Calculated properties

* GaAg3Sr4 in Pmm2, fixed Sr4Zn3Ga cell: PBEsol θ_D^el 146.8 K